{"formula": "a-InGaZnO₄", "case": "O atom (neighbours Ga at 1.81 Å (which has 3 O), Zn at 2.06 Å (4 O), In at 2.19 Å (5 O); 2.81 Å from the defect) at an O vacancy (charge +1; the missing O was bonded to 1 In, 1 Ga and 2 Zn; nearest metals Ga at 1.8 Å, Zn at 2.1 Å, Zn at 2.1 Å, In at 2.7 Å and In at 3.2 Å)", "xc": "LAK on r²SCAN geometries", "remark": "not checked against measurements; a learned potential made the glass; this form is never the stable one in HSE06", "isotropic ¹⁷O hyperfine coupling [MHz]": -57.6, "principal ¹⁷O hyperfine value (smallest in size) [MHz]": -41.6, "principal ¹⁷O hyperfine value (middle in size) [MHz]": -42.4, "principal ¹⁷O hyperfine value (largest in size) [MHz]": -88.8}